| formula | space group | system | method | remark | surface energy σ [J m-2] |
|---|---|---|---|---|---|
| SiS(001) | Pnma | - | r²SCAN+D4 | - | 0.1 |
| RbAgCdTe2 | Pnma | (010) surface | r²SCAN+rVV10 | - | 0.4 |
| Y<sub>4</sub>P<sub>2</sub>S(0001) | R-3m | - | r2SCAN meta-GGA | - | 0.8 |
| YGaAl | P63/mmc | (11-28) surface | DFT (PBEsol) | - | 1.4 |
| alumotantite (AlTaO<sub>4</sub>) | - | (001) face | r2SCAN meta-GGA | - | 1.3 |
| ZrNb6 | R-3 | (3-1-21) surface | r2SCAN meta-GGA | - | 2.0 |
| Zr2V3Al | P63/mmc | (20-23) surface | r2SCAN meta-GGA | - | 2.0 |
| Ta<sub>2</sub>CuC(10-14) | R-3m | - | r2SCAN meta-GGA | perhaps lowered by a distortion | 1.9 |